Simulation summary

We ran r2SCAN+D4 on ThOHBr (space group #166) and found that its formation enthalpy is -2.5 eV per atom.